Calculations on Y2C2IBr in Cm with PET-MAD-S 1.6 (machine-learned potential) (remark: doubtful: it includes the strain energy of another functional's geometry) yield a formation energy per atom of -1.3 eV atom⁻¹.
With DFT (PBEsol), we obtain for monoclinic hafnium oxide (remark: doubtful: it includes the strain energy of another functional's geometry) a formation energy per atom of -3.6 eV atom⁻¹. As measured, HfO2 (P21/c) has a formation enthalpy of -1144.7 kJ/mol, or -3.9547 eV/atom (monoclinic, 298 K).
With MACE-MPA-0 (machine-learned potential), we obtain for Hf2TaC3 in I4/mmm a formation energy per atom of -0.9 eV atom⁻¹.
Calculations on a sheet of SnF4 in I4/mmm (1 layer) with r2SCAN+D3(BJ) yield a formation energy per atom of -2.5 eV atom⁻¹.
Calculations on indium gallium oxide (InGaO3) in R32 with PBEsol+D3(BJ) (remark: doubtful: it includes the strain energy of another functional's geometry) yield a formation energy per atom of -1.8 eV atom⁻¹.
With PET-OMat-S (machine-learned potential), we obtain for Ta3CN2 in Amm2 a formation energy per atom of -0.9 eV atom⁻¹.
With DFT (PBE), we obtain for AsIMg2 in P3m1 (remark: doubtful: it includes the strain energy of another functional's geometry) a formation energy per atom of -0.8 eV atom⁻¹.
Calculations on a nanosheet of Br5ClMg3 with r2SCAN+D3(BJ) (remark: doubtful: it includes the strain energy of another functional's geometry) yield a formation energy per atom of -1.9 eV atom⁻¹.
Calculations on the Ni-Ag-Cu compound NiAgCu2 in P21/m with DFT (PBEsol) yield a formation energy per atom of 0.1 eV atom⁻¹.
Calculations on CoIrSi2 in Pmn21 with DFT (LDA) yield a formation energy per atom of -0.7 eV atom⁻¹.
Calculations on calcium orthogermanate in P21/c with DFT (PBE) (remark: doubtful: it includes the strain energy of another functional's geometry) yield a formation energy per atom of -2.5 eV atom⁻¹.
Calculations on strontium zirconium hafnium oxide (Sr2ZrHfO6) in I4/m with SevenNet-0 (machine-learned potential) yield a formation energy per atom of -3.3 eV atom⁻¹.
With DFT (PBE), we obtain for orthorhombic NiGe in Pnma (remark: doubtful: it includes the strain energy of another functional's geometry) a formation energy per atom of -0.3 eV atom⁻¹.
With DFT (LDA), we obtain for B3 aluminum phosphide a formation energy per atom of -0.6 eV atom⁻¹. Experiment gives it a formation enthalpy of -39.3 kcal/mol (298 K).
With MACE-MPA-0 (machine-learned potential), we obtain for the Ru-Rh-Ga compound RuRhGa2 in Fm-3m a formation energy per atom of -0.5 eV atom⁻¹.
With PET-MAD-S 1.6 (machine-learned potential), we obtain for a nanosheet of niobium molybdenum sulfide (NbMoS4) in Cm (1 ML) (remark: doubtful: it includes the strain energy of another functional's geometry) a formation energy per atom of -1.1 eV atom⁻¹.